Calculated properties

Nb3Fe8Pt in R3m, No. 160
functional: r2SCAN meta-GGA
magnetic moment per atom: 1.4 μ_B/atom

Y2MgCrO6 in P-1, No. 2
functional: r2SCAN+U shifted to the HSE06 gap
refractive index at 39° from [001] at a wavelength of 589 nm: 2.06
RI at 589 nm (vibration direction 38° from b): 2.24
refractive index at 589 nm for light polarized at 42° to a: 2.29

Sr6PdAu in R-3
functional: r2SCAN meta-GGA
Drude plasma frequency: 2.19 eV
Fermi velocity vF (rms): 3.51 ×10⁵ m/s
ρλ: 39.6 ×10⁻¹⁶ Ω m²
minimum plasma frequency: 2.15 eV
largest principal plasma frequency: 2.21 eV
ρ0λ along the best axis: 39.3 ×10⁻¹⁶ Ω m²

C14H12O8S4 in P-1, No. 2
functional: r2SCAN+rVV10
hole mass 7° off the a-axis: 1.2 m_0
mh* at 10° from [01−1]: 6.3 m_0
mh* at 17° from [011]: 11 m_0